DFT results

cubic lanthanum(III) oxide, Pd_La defect, Wyckoff 8a site, 6-fold coordinated by O, mean neighbour distance 2.45 Å
functional: r2SCAN
Bader charge on Pd for defect charge state q = +2: 1.55 e
Bader charge on Pd for defect charge state q = +1: 1.42 e
Bader charge on Pd for defect charge state q = 0: 1.18 e
Bader charge on Pd for defect charge state q = -2: 0.41 e
Bader charge on Pd for defect charge state q = -3: -0.07 e

zincblende indium(III) antimonide (F-43m, No. 216), Pd_In defect
functional: r²SCAN+rVV10
Bader charge on Pd for defect charge state q = 0: -0.42 e

cubic ordered AlSb0.75As0.25 (P-43m, No. 215), Pd_Al defect, ordered alloy
functional: r²SCAN+rVV10
remark: this charge state isn't settled
Bader charge on Pd for defect charge state q = -1: -0.31 e

monoclinic Al3YN4 (Cm, No. 8), Pd_Y defect, ordered alloy
functional: r2SCAN
Bader charge on Pd for defect charge state q = +3: 0.40 e
Bader charge on Pd for defect charge state q = +2: 0.87 e
Bader charge on Pd for defect charge state q = -1: 0.46 e
Bader charge on Pd for defect charge state q = -2: 0.09 e
Bader charge on Pd for defect charge state q = -3: -0.40 e